At the r²SCAN+U level, monoclinic PbHfV₂O₈ [P2₁/c, #14] shows a net moment of 0.0 μB per atom.

According to r²SCAN, cubic LiCa₂Al [Fm3̄m, #225] has an energy of formation of -0.2 eV per atom.